Crystal & Space group & Method & Result \\
\hline
NaN3 & C2/m & r²SCAN + SOC & valence-band spin splitting 0.00 meV; valence-band spin-splitting coefficient α 0.00 eV Å; energy separation of the spin-split conduction bands 0.00 meV; coefficient α of the linear-in-k spin splitting in the conduction band 0.00 eV Å \\
Ba$_{2}$LaGaSe$_{5}$ & Cmc2$_{1}$ & r²SCAN + SOC & valence-band spin splitting 0.00 meV; valence-band spin-splitting coefficient α 0.10 eV Å; energy separation of the spin-split conduction bands 0.00 meV; coefficient α of the linear-in-k spin splitting in the conduction band 0.08 eV Å \\
LiGaThCl$_{6}$ & P$\bar{3}$1c & r²SCAN + SOC & valence-band spin splitting 0.00 meV; valence-band spin-splitting coefficient α 0.00 eV Å; energy separation of the spin-split conduction bands 0.00 meV; coefficient α of the linear-in-k spin splitting in the conduction band 0.00 eV Å \\
K2Bi(IO3)5 & Aem2 & r²SCAN + SOC & valence-band spin splitting 0.00 meV; energy separation of the spin-split conduction bands 60 meV; coefficient α of the linear-in-k spin splitting in the conduction band 0.32 eV Å \\
Na2LiScF6 & P21/c & r²SCAN + SOC & valence-band spin splitting 0.00 meV; valence-band spin-splitting coefficient α 0.00 eV Å; energy separation of the spin-split conduction bands 0.00 meV; coefficient α of the linear-in-k spin splitting in the conduction band 0.00 eV Å \\
CsScTe$_{2}$ & R$\bar{3}$m & r²SCAN + SOC & valence-band spin splitting 0.00 meV; valence-band spin-splitting coefficient α 0.00 eV Å; energy separation of the spin-split conduction bands 0.00 meV; coefficient α of the linear-in-k spin splitting in the conduction band 0.00 eV Å \\
C$_{21}$H$_{15}$FO & C2 & r²SCAN + SOC & valence-band spin splitting 0.00 meV; energy separation of the spin-split conduction bands 0.00 meV \\
K$_{2}$Ca$_{2}$WO$_{6}$ & C2/m & r²SCAN + SOC & valence-band spin splitting 0.00 meV; valence-band spin-splitting coefficient α 0.00 eV Å; energy separation of the spin-split conduction bands 0.00 meV; coefficient α of the linear-in-k spin splitting in the conduction band 0.00 eV Å \\
Na$_{2}$BeGeTe$_{4}$ & I$\bar{4}$ & r²SCAN + SOC & valence-band spin splitting 28 meV; valence-band spin-splitting coefficient α 0.38 eV Å; energy separation of the spin-split conduction bands 6 meV; coefficient α of the linear-in-k spin splitting in the conduction band 0.11 eV Å \\
C$_{4}$H$_{3}$ClO$_{4}$ & P2$_{1}$/c & r²SCAN + SOC & valence-band spin splitting 0.00 meV; valence-band spin-splitting coefficient α 0.00 eV Å; energy separation of the spin-split conduction bands 0.00 meV; coefficient α of the linear-in-k spin splitting in the conduction band 0.00 eV Å \\
Y2SiBr2 & R-3m & r²SCAN + SOC & valence-band spin splitting 0.00 meV; valence-band spin-splitting coefficient α 0.00 eV Å; energy separation of the spin-split conduction bands 0.00 meV; coefficient α of the linear-in-k spin splitting in the conduction band 0.00 eV Å \\
K$_{2}$Tl$_{2}$SnBr$_{6}$ & C2/m & r²SCAN + SOC & valence-band spin splitting 0.00 meV; valence-band spin-splitting coefficient α 0.00 eV Å; energy separation of the spin-split conduction bands 0.00 meV; coefficient α of the linear-in-k spin splitting in the conduction band 0.00 eV Å \\
BaAg2SiTe2S2 & Fmm2 & r²SCAN + SOC & valence-band spin splitting 0.00 meV; valence-band spin-splitting coefficient α 0.08 eV Å; energy separation of the spin-split conduction bands 0.00 meV; coefficient α of the linear-in-k spin splitting in the conduction band 0.06 eV Å \\
cubic Sr$_{2}$MgWO$_{6}$ & - & r²SCAN + SOC & valence-band spin splitting 0.00 meV; valence-band spin-splitting coefficient α 0.00 eV Å; energy separation of the spin-split conduction bands 0.00 meV; coefficient α of the linear-in-k spin splitting in the conduction band 0.00 eV Å \\
LiZnI$_{3}$ & P$\bar{1}$ & r²SCAN + SOC & valence-band spin splitting 0.00 meV; valence-band spin-splitting coefficient α 0.00 eV Å; energy separation of the spin-split conduction bands 0.00 meV; coefficient α of the linear-in-k spin splitting in the conduction band 0.00 eV Å \\
Bi$_{2}$ZnO$_{4}$ & C2/m & r²SCAN + SOC & valence-band spin splitting 0.00 meV; valence-band spin-splitting coefficient α 0.00 eV Å; energy separation of the spin-split conduction bands 0.00 meV; coefficient α of the linear-in-k spin splitting in the conduction band 0.00 eV Å \\
C14H12N2O6Zn & C2/c & r²SCAN + SOC & valence-band spin splitting 0.00 meV; valence-band spin-splitting coefficient α 0.00 eV Å; energy separation of the spin-split conduction bands 0.00 meV; coefficient α of the linear-in-k spin splitting in the conduction band 0.00 eV Å \\
SrCuInSe$_{3}$ & P2$_{1}$/m & r²SCAN + SOC & valence-band spin splitting 0.00 meV; valence-band spin-splitting coefficient α 0.00 eV Å; energy separation of the spin-split conduction bands 0.00 meV; coefficient α of the linear-in-k spin splitting in the conduction band 0.00 eV Å \\
K4SI2 & I4/mmm & r²SCAN + SOC & valence-band spin splitting 0.00 meV; valence-band spin-splitting coefficient α 0.00 eV Å; energy separation of the spin-split conduction bands 0.00 meV; coefficient α of the linear-in-k spin splitting in the conduction band 0.00 eV Å \\
K$_{3}$NpO$_{4}$(OH)$_{2}$·2H$_{2}$O & P2$_{1}$/c & r²SCAN + SOC & valence-band spin splitting 0.00 meV; valence-band spin-splitting coefficient α 0.00 eV Å; energy separation of the spin-split conduction bands 0.00 meV; coefficient α of the linear-in-k spin splitting in the conduction band 0.00 eV Å \\
PbAs2O6 & P63/mcm & r²SCAN + SOC & valence-band spin splitting 0.00 meV; valence-band spin-splitting coefficient α 0.00 eV Å; energy separation of the spin-split conduction bands 0.00 meV; coefficient α of the linear-in-k spin splitting in the conduction band 0.00 eV Å \\
C6H21Cl3N2 & P21 & r²SCAN + SOC & valence-band spin splitting 13 meV; valence-band spin-splitting coefficient α 0.06 eV Å; energy separation of the spin-split conduction bands 0.00 meV \\
CaMgHgF6 & P42nm & r²SCAN + SOC & valence-band spin splitting 6 meV; valence-band spin-splitting coefficient α 0.12 eV Å; energy separation of the spin-split conduction bands 0.00 meV \\
C30H24Cl2N8O2 & P-1 & r²SCAN + SOC & valence-band spin splitting 0.00 meV; valence-band spin-splitting coefficient α 0.00 eV Å; energy separation of the spin-split conduction bands 0.00 meV; coefficient α of the linear-in-k spin splitting in the conduction band 0.00 eV Å \\